DFT results

CoNi3 intermetallic [P63/mmc, No. 194], (0001) surface plane, film 8.0 angstroms in thickness by LDA → density of states within about 0.2 eV of the Fermi level 1.453 states/eV per atom, spin polarisation near the Fermi level -75.45 %, largest spin moment on one atom 1.761 μB
tin molybdenum sulfide (SnMoS4) [Cm, No. 8], sheet, 1-layer slab by PBE+D3(BJ) → density of states within about 0.2 eV of the Fermi level 0.362 states/eV per atom